DFT-PBEsol run on Ti5Ge3 [P-31m], Sb substituting for Ge, 1 in 18 finished: electronic density of states near the Fermi level (within about 0.4 eV) = 0.762 states/eV per atom
DFT-PBEsol run on delafossite CuGaO2 [R-3m] finished: onset energy of strong light absorption (abs. coeff. 10/μm) = 2.566 eV, reflectance at 589 nm = 22.60 %, 589 nm refractive index = 2.812, extinction coefficient k at 589 nm = 0.014, 193 nm refractive index = 1.685, extinction coefficient k at 193 nm = 1.071
r²SCAN+D3(BJ) run on Sc2Br2Cl [C2/m], Sc_i⁰ defect, cell size N_atoms = 30 finished: maximum local spin moment = 0.071 μB
DFT-PBEsol run on Ba2TiSnO6 [Pmm2], H_O defect (site 2 of 5), 4.17% H doping (remark: doubtful: the moment doesn't fit the electron count, so bands are partly filled on this k-mesh) finished: total spin magnetic moment of the cell = 0.556 μB, maximum local spin moment = 0.132 μB
DFT-r2SCAN run on Ti6WO12 [R-3], (11-20) surface, 9.0 Å film finished: surface energy per unit area = 1.16 J/m²
DFT-r2SCAN run on Hf4NiPtSi6 [Fmm2] finished: ρ = 9.843 g/cm3, mean distance to the closest neighbouring atom = 2.405 angstrom, unit-cell parameter a = 7.310 angstrom, unit-cell edge length b = 7.777 angstrom, lattice parameter c = 13.49 angstrom, mean nearest-neighbour (NN) distance of nickel for a coordination number of 3 = 2.143 angstrom
DFT-PBEsol run on In3Ga2As4Sb [Cm] finished: lowest q = 0 optical phonon frequency ν_opt (minus sign if imaginary) = 46.42 cm^-1
DFT-PBEsol run on MgCd7Te8 [Cm], S_Te defect (site 3 of 8), 1/24 substitution finished: substitutional energy = -0.32 eV
DFT-r2SCAN run on trigonal BaSi2 [P-3m1] finished: electronic density of states near the Fermi level (within about 0.4 eV) = 0.291 states/eV per atom
SCAN+rVV10 run on La2BiO2 [I4/mmm], Hf_Bi defect, 20% Hf doping finished: electronic density of states near the Fermi level (within about 0.4 eV) = 0.192 states/eV per atom
DFT-r2SCAN run on BaSrBi4S12 [C2/m] finished: enthalpy of mixing ΔH_mix from the P-31m end members BaBi2S6 and SrBi2S6 = 3.316 meV atom⁻¹
DFT-PBEsol run on ScTiIrCo [F-43m], V_Ir⁰ defect, cell size N_atoms = 32 finished: electronic density of states near the Fermi level (within about 0.4 eV) = 0.693 states/eV per atom, spin polarization near the Fermi level = 16.94 %, total spin magnetic moment of the cell = 4.981 μB, maximum local spin moment = 1.018 μB
DFT-PBEsol run on TiMnPtAl [F-43m], vanadium on the Ti site, 1/8 substitution finished: substitutional energy = 1.07 eV
Stillinger-Weber (force field) run on CdZn2SeTe2 [I-4m2] finished: bulk modulus B = 56 GPa
rMS-RPBEl run on CaSnTeO6 [P312] (remark: doubtful: it includes the strain energy of another functional's geometry) finished: ΔEf = -1.65 eV per atom
DFT-PBEsol run on Mn2FeGe(110) [F-43m], t_film = 6.0 Å (remark: doubtful) finished: surface energy per unit area = 2.55 J/m²
DFT-r2SCAN run on Nb7V [I4/mmm], v_Nb⁰ defect (next to 12 Nb and 2 V), cell size N_atoms = 32 (remark: doubtful: the result may have an error that comes from the set-up or the analysis) finished: mean outward relaxation of the nearest neighbours around the defect = -0.013 angstrom
rVV10 run on Re2SSeTe2 [P-1] finished: mean atomic volume = 23.5 A^3/atom
DFT-HSE06 run on Sc2NiAl4Ge2(101) [I4/mmm], t_film = 7.8 Å finished: theoretical bandgap = 0.00 eV
DFT-r2SCAN run on sodium triniobate [Pmmn], Hf_Nb defect (4-fold site), 1/12 substitution finished: theoretical widest band gap in the vicinity of the Fermi level = 2.483 eV, theoretical occupied-unoccupied gap = 0.410 eV
SevenNet-0 (machine-learned potential) run on wurtzite magnesium telluride [P63mc], Fe_Mg defect, 1/24 substitution finished: substitutional energy = 2.38 eV
HISS run on Ba2CoB2O6 [C2/m] (remark: not the ground state) finished: maximum local spin moment = 2.742 μB
DFT-r2SCAN run on MAX-phase Ti2GaC, Cl_C defect, 1/8 substitution finished: electronic density of states near the Fermi level (within about 0.4 eV) = 0.413 states/eV per atom
DFT-r2SCAN run on Cu5SnAs [P4/mmm], Pb_As defect, 1/4 substitution finished: average bond length at the dopant site (8 nearest neighbors) = 2.827 angstrom, relative change in volume per atom = 3.550 %